DFT results

Pt2PdB (Cmcm), (100) surface, 6.7 Å film
functional: r²SCAN
work function φ: 5.17 eV

ScNbGe (I4/mmm), (001) face, film thickness 22.2 Å
functional: r2SCAN+SOC
surface energy σ: 1.02 J m-2